trigonal RbNiAsF6 in P3, using the RbNiSbF6 cell parameters
functional: hybrid DFT (HSE06)
calculated band gap: 5.44 eV

tetragonal ordered Sn0.25Ge0.5Si0.25S2 in P-4, using the SnGe2SiSe8 cell parameters
functional: sX-LDA
calculated smallest direct gap: 3.017 eV

cubic Rb2CaMgF6 in Fm-3m
functional: SevenNet-0+D3(BJ) (machine-learned potential)
remark: without LO-TO splitting
highest zone-center phonon: 466 cm⁻¹

monoclinic AgVF6 in C2/m, +2% axial strain in the [010] direction
functional: DFT (PBEsol)
lattice constant a: 9.453 Å
lattice constant b: 5.972 Å
lattice constant c: 5.442 Å
density: 3.567 g/cm³
mean distance to the nearest neighbour: 1.863 Å
shortest distance from F to its first shell of neighbours: 1.790 Å

CaPdAl in P4/nmm
functional: DFT (r2SCAN)
calculated band gap: 0.00 eV

monoclinic Rb5InC2O6F2 in Pm
functional: SevenNet-l3i5 (machine-learned potential)
volume: 20.2 Å³ per atom

orthorhombic Sc2SiAl in Pmma
functional: DFT (PBEsol)
bulk modulus: 87 GPa

monoclinic CdAlGaSe2Te2 in C2
functional: DFT (LDA)
remark: doubtful: it includes the strain energy of another functional's geometry
formation energy: -0.49 eV per atom

cubic ordered Zn0.75Hg0.25Se in P-43m
functional: hybrid DFT (HSE06)
remark: doubtful: it includes the strain energy of another functional's geometry
energy of mixing from ZnSe and HgSe in the F-43m structure: 13.13 meV/atom

La6As2SbBiP2 in C2/m
functional: DFT (PBEsol)
density of states within about 0.4 eV of the Fermi level: 0.186 states/eV per atom
shear modulus (Hill average): 37.62 GPa
Young's modulus (Hill average): 94.76 GPa
highest zone-centre vibration of the computed cell: 226.1 cm⁻¹
energy of mixing from La6As2SbBi3 and La6As2SbP3 in the C2/m structure: 37.19 meV/atom
Poisson's ratio (Hill average): 0.260

rhombohedral ZnMoF6 in R-3
functional: PBEsol+DMFT
calculated band gap: 1.12 eV

tetragonal Rb2ZnO2 in I4/mmm
functional: OFR2
calculated band gap: 2.08 eV

In2AlP2Sb in P3m1, on the lattice of In2AlP2As
functional: rSCAN
calculated band gap: 0.95 eV

tetragonal Li2YLuS4 in I-4m2
functional: DFT (PBEsol)
hole mass (harmonic mean over directions): 0.532 m_e
shear modulus (Hill average): 40.80 GPa
Young's modulus (Hill average): 100.0 GPa
highest zone-centre vibration of the computed cell: 307.4 cm⁻¹
energy of mixing from LiLuS2 and LiYS2 in the I41/amd structure: 2.162 meV/atom
Poisson's ratio (Hill average): 0.226

Heusler Co2MnSb
functional: hybrid DFT (HSE06)
remark: without LO-TO splitting
highest zone-center phonon: 237 cm⁻¹

trigonal BaSr2MgSi2O8 in P-3m1
functional: HSE06+BSE
refractive index at 589 nm with excitons: 1.881